Ta-Rh-In compound TaRh6In5 in No. 65 by r²SCAN => optical dielectric constant (real part, 633 nm) 7.0, imaginary part of the relative permittivity at 633 nm 20
Sc-Pt-Cu compound Sc2PtCu in No. 225 by r²SCAN => optical dielectric constant (real part, 633 nm) -3.1, imaginary part of the relative permittivity at 633 nm 5.6
Hf-Fe-Pt compound HfFePt2 in No. 123 by r²SCAN => optical dielectric constant (real part, 633 nm) 10, imaginary part of the relative permittivity at 633 nm 31
Ca2PdAs2 (calcium palladium arsenide) in No. 12 by r²SCAN => optical dielectric constant (real part, 633 nm) 11, imaginary part of the relative permittivity at 633 nm 12
copper monosulfide in No. 216 by r²SCAN => optical dielectric constant (real part, 633 nm) -5.6, imaginary part of the relative permittivity at 633 nm 1.1
BaCu2Sb3 in I4/mmm by r2SCAN+rVV10 => optical dielectric constant (real part, 633 nm) -2.0, imaginary part of the relative permittivity at 633 nm 16
Ti2MnRh3 in Cmmm by r²SCAN => optical dielectric constant (real part, 633 nm) 7.6, imaginary part of the relative permittivity at 633 nm 24
AgCoSe4 (silver cobalt selenide) in No. 10 by r²SCAN => optical dielectric constant (real part, 633 nm) -0.24, imaginary part of the relative permittivity at 633 nm 15
NiSnTe (nickel tin telluride) in No. 31 by r²SCAN => optical dielectric constant (real part, 633 nm) 0.79, imaginary part of the relative permittivity at 633 nm 39
FrAmS2 (francium americium sulfide) in No. 166 by r2SCAN+rVV10 => optical dielectric constant (real part, 633 nm) 6.9, imaginary part of the relative permittivity at 633 nm 1.4
Y3RhGa3Ge2 (yttrium rhodium gallium germanide) in No. 189 by r²SCAN => optical dielectric constant (real part, 633 nm) 8.6, imaginary part of the relative permittivity at 633 nm 22
Nb-Co-Ni-Ga compound NbCoNiGa in No. 216 by r²SCAN => optical dielectric constant (real part, 633 nm) 9.0, imaginary part of the relative permittivity at 633 nm 18
Cu6ZnIn in P-6m2 by r²SCAN => optical dielectric constant (real part, 633 nm) -17, imaginary part of the relative permittivity at 633 nm 5.3
Sc-Ir-Ga compound Sc3IrGa2 in No. 123 by r²SCAN => optical dielectric constant (real part, 633 nm) -0.52, imaginary part of the relative permittivity at 633 nm 25
Ta-Rh-Pt compound Ta3RhPt2 in No. 123 by r²SCAN => optical dielectric constant (real part, 633 nm) -2.3, imaginary part of the relative permittivity at 633 nm 32
Zr3N2 (zirconium nitride) in No. 164 by r²SCAN => optical dielectric constant (real part, 633 nm) 3.0, imaginary part of the relative permittivity at 633 nm 23